DFT results

Cu$_2$HgGeTe$_2$Se$_2$ (space group Fmm2, No. 42) was studied in r2SCAN+rVV10, where its mean Bader effective charge Q$_B$ of Cu equals 0.32 e, its mean Bader effective charge Q$_B$ of Hg equals 0.27 e, its mean Bader effective charge Q$_B$ of Ge equals 0.68 e, its mean Bader effective charge Q$_B$ of Te equals -0.23 e and its mean Bader effective charge Q$_B$ of Se equals -0.57 e. PdH$_2$S$_4$O$_{14}$ (space group P2$_1$/c, No. 14) was studied in hybrid DFT (HSE06), where its computed direct band gap equals 4.28 eV. In4GaSn5 (space group Cmmm) was studied in DFT (r2SCAN), where its reflectivity for light of wavelength 450 nm equals 87 %, its reflectivity for light of wavelength 550 nm equals 86 %, its reflectivity for light of wavelength 633 nm equals 85 % and its reflectivity for light of wavelength 650 nm equals 85 %. Within DFT (r2SCAN), SrCaZn$_2$ (space group Pmc2$_1$, No. 26) is found to have an ω$_p$ of 3.67 eV, a v$_F$,rms of 4.64 ×10⁵ m/s, a resistivity–mean free path product (ρλ) of 18.8 ×10⁻¹⁶ Ω m², an ω$_p$,min of 2.46 eV, a largest intraband plasma frequency of 5.19 eV and a product of bulk resistivity and mean free path (ρ$_{0λ}$) along the optimal axis of 10.4 ×10⁻¹⁶ Ω m².